Computed values

## trigonal Al1 B2 P2 Sb1 in P3m1, No. 156
HSE06 results
elastic tensor component C13: 46.43 GPa
elastic tensor component C33: 273.6 GPa
elastic tensor component C44: 72.14 GPa
ν_H: 0.204
H_V (empirical estimate): 12.43 GPa
isotropic aggregate V_P: 7.572 km s⁻¹

## BaHfBi2 in R-3m, -2% biaxial strain in the (0001) plane
PET-OMat-S (machine-learned potential) results
average volume per atom: 33.9 A^3/atom

## hexagonal Ag1 Bi1 Cu1 in P6_3mc, No. 186, keeping the CuInBi lattice
MS2 results
calculated E_gap: 0.00 eV

## tetragonal Mn3 V8 W1 in P-4m2, No. 115
PBEsol+DMFT results
max. long-lived d moment (PM state): 2.770 μB
max. d-shell μ_inst: 3.218 μB

## tetragonal Al5 As3 N2 in I-4m2, No. 119
HSE06 results
calculated E_gap: 1.91 eV

## monoclinic As2 Ba1 Ge1 O8 in C2/m, No. 12
PBEsol results
lowest optical phonon frequency at Γ (imaginary shown as negative): 53.16 cm^-1
mean electronic dielectric constant ε_∞: 3.397
zero-frequency electronic refractive index (directional average): 1.843

## AlPSe3 in C2/m
r2SCAN+D3(BJ) results
Hill-averaged shear modulus G_H: 11.68 GPa
Young's modulus (Voigt–Reuss–Hill average): 29.85 GPa
ν_H: 0.278

## orthorhombic Ge1 Si2 in Imma, No. 74, pressure: 4 GPa
rMS-RPBEl results
average volume per atom: 20.3 A^3/atom

## rhombohedral Bi1 Fe1 La3 in R3m, No. 160, (0001) in-plane biaxial strain of +2%
PBEsol results
lowest optical phonon frequency at Γ (imaginary shown as negative): -63.46 cm^-1

## NaLiBaSnO4 in I-4
r2SCAN results
formation energy: -2.15 eV/atom

## tetragonal Se1 Te1 Zn2 in I-42d, No. 122
TASK results
average electron effective mass: 0.15 m0

## rhombohedral Al1 Ga1 In6 P8 in R3m, No. 160
r2SCAN results
remark: without LO-TO splitting
top zone-centre optical mode: 445 cm^-1

## L21 Zr2TiAl
PBEsol results
calculated E_gap: 0.00 eV

## trigonal Li2 S3 Se1 Ta2 in P3m1, No. 156
HISS results
calculated direct gap E_g,dir: 1.794 eV

## GeGa2O4 in Ama2
PBEsol results
remark: without LO-TO splitting
top zone-centre optical mode: 820 cm^-1

## Ta2GaC MAX phase in P6_3/mmc, No. 194, +1.2% [1-100] uniaxial strain
HSE06 results
average volume per atom: 14.2 A^3/atom

## orthorhombic As6 B1 Ga3 In2 in Pmm2, No. 25
PBEsol results
compression modulus: 69 GPa

## monoclinic Cs4 H4 S1 Se2 Te1 in Cm, No. 8
r2SCAN results
average electron effective mass: 0.47 m0

## tetragonal Au1 Ni1 Pt1 Ta1 in I-4m2, No. 119
r2SCAN results
bulk resistivity at room temperature: 53.2 μΩ-cm

## trigonal H2 I1 La1 in P-3m1, No. 164, under +3.6% shear between [11-20] and [0001]
r2SCAN+D3(BJ) results
remark: without LO-TO splitting
top zone-centre optical mode: 1051 cm^-1

## hexagonal Ag1 Al6 Au3 Sr2 in P-6m2, No. 187
r2SCAN results
density of states N(E) averaged over approximately E_F ± 0.4 eV: 0.301 states/eV per atom
maximum zone-centre phonon frequency ω_max of the modelled cell: 361.4 cm^-1
enthalpy of mixing ΔH_mix from the P6/mmm end members SrAg2Al3 and SrAu2Al3: -1.414 meV atom⁻¹

## monoclinic Al2 As3 In2 P1 in C2/m, No. 12
HSE06 results
density of states N(E) averaged over approximately E_F ± 0.2 eV: 0.319 states/eV per atom

## K2TeCl4I2 in I4/m
DD-r2SCANH results
calculated direct gap E_g,dir: 3.714 eV

## tetragonal Cd2 Cl7 Na3 in I4/mmm, No. 139
vdW-DF-C09 results
formation energy: -1.68 eV/atom

## Li4SrSb2 in R-3m
r2SCAN results
directionally averaged hole effective mass (harmonic mean): 0.324 m0

## tetragonal Be1 Te4 Zn3 in I-42m, No. 121
PBEsol results
lowest optical phonon frequency at Γ (imaginary shown as negative): 59.48 cm^-1
mean electronic dielectric constant ε_∞: 8.631
zero-frequency electronic refractive index (directional average): 2.938
Δn (n_e − n_o): -0.014

## hexagonal chromium diboride (CrB2) in P6_3/mmc, No. 194
HSE06 results
density of states N(E) averaged over approximately E_F ± 0.4 eV: 0.218 states/eV per atom

## monoclinic O1 Ta6 in C2/m, No. 12, (001) in-plane biaxial strain of +2.4%
SevenNet-0 (machine-learned potential) results
energy difference ΔE with respect to the unstrained lattice: 7.556 meV atom⁻¹
mean in-plane normal stress in the tension-positive convention: 3.023 GPa

## trigonal C3 Nb1 Si1 W1 in P3m1, No. 156
r2SCAN results
lowest optical phonon frequency at Γ (imaginary shown as negative): 90.32 cm^-1

## tetragonal Ag2 S2 Sr1 in I4_1/amd, No. 141, ε = +2% along [110], all other strain components zero
M08-SO results
calculated E_gap: 4.83 eV

## rhombohedral Al1 As1 S1 Zn1 in R3m, No. 160, (0001) in-plane biaxial strain of -3.6%
PBEsol on HSE06 bands+SOC results
direction-averaged μ_e at 300 K: 323.2 cm²/(V s)
electron mobility (strain-plane average, 300 K): 288.7 cm²/(V s)
μ_e at 300 K (⊥ strained plane): 392.1 cm²/(V s)
orientation-averaged mobility of holes at 300 K: 167.1 cm²/(V s)
average μ_h in the strain plane at 300 K: 234.8 cm²/(V s)
hole mobility μ_h normal to the plane of strain at 300 K: 31.83 cm²/(V s)

## orthorhombic Au1 Br2 Rb3 in Immm, No. 71
PET-OMAD-S (machine-learned potential) results
remark: without LO-TO splitting
top zone-centre optical mode: 85 cm^-1